DFT results

Formula & System & Functional & Remark & Result \\
\hline
the gas-phase silylation SiH2I2 + SiHCl3 → SiHI2SiCl3 + H2 & - & r2SCAN-D4//ωB97X-D3(BJ) & not checked against measurements & ΔrH(298 K) -0.3 kJ mol⁻¹ \\
amorphous InGaZnO_x (In/Ga/Zn molar ratio 1/1/4) & O atom (bonded to 1 In, 2 Ga and 1 Zn; 2.59 Å from the defect) at interstitial H (charge -1; as H on metal; nearest metals Zn at 1.6 Å, Ga at 2.2 Å, Ga at 2.6 Å, Ga at 3.0 Å and Zn at 3.1 Å) & HSE06 on r2SCAN geometries & such values missed their lab check; a learned potential made the glass; usually not the lowest form at this charge; includes a lasting rearrangement of the glass; the sign means little, as η is near 1 & C_Q (e²qQ/h) of ¹⁷O 2.36 MHz \\
amorphous gallium-zinc oxide (1:2 Ga:Zn) & O atom (bonded to 1 Ga and 3 Zn; 3.28 Å from the defect) at an O vacancy (charge +2; the missing O was bonded to 1 Ga and 2 Zn; nearest metals Zn at 1.8 Å, Ga at 1.9 Å, Zn at 2.2 Å, Ga at 3.1 Å and Zn at 3.4 Å) & LAK on r2SCAN geometries & such values missed their lab check; a learned potential made the glass; includes a lasting rearrangement of the glass & C_Q (e²qQ/h) of ¹⁷O 1.47 MHz \\
amorphous indium-gallium oxide (1:2 In:Ga) & O atom (bonded to 1 In and 2 Ga; 3.33 Å from the defect) at an O vacancy (charge 0; the missing O was bonded to 1 In and 3 Ga; nearest metals Ga at 1.6 Å, Ga at 1.7 Å, Ga at 2.3 Å, In at 2.7 Å and Ga at 3.2 Å) & HSE06 on r2SCAN geometries & such values missed their lab check; a learned potential made the glass & C_Q (e²qQ/h) of ¹⁷O 5.25 MHz \\